DFT results

GGA-PBE predicts that monoclinic ordered Cs2Sb1.5As0.5P (space group Cm) has an effective mass of electrons of 0.65 m_0.
LDA predicts that a 2D slab of hexagonal ordered GaTe0.5Se0.5 (space group P6_3mc) (1 monolayer) has an effective mass of electrons of 0.15 m_0.
rev-vdW-DF2 gives Ca6N2AsP (space group Pmn21) an effective mass of electrons of 0.41 m_0.
GGA-PBEsol gives Bi4Se4I3Br (space group Pm) an effective mass of electrons of 0.27 m_0.